Calculations on orthorhombic bismuth iodide (BiI3) [Cmcm, orthorhombic] with optB86b-vdW yield a net magnetization of 0.00 μB/atom. With r2SCAN meta-GGA, we obtain for SrSmAl4 [F-43m] (remark: 4f moments left out) a net magnetization of 0.00 μB/atom. With r2SCAN+rVV10, we obtain for orthorhombic Au2La [Imma, orthorhombic] a net magnetization of 0.00 μB/atom. Calculations on triclinic zinc orthophosphate (Zn3(PO4)2) [P-1, triclinic] with r2SCAN+rVV10 yield a net magnetization of 0.00 μB/atom.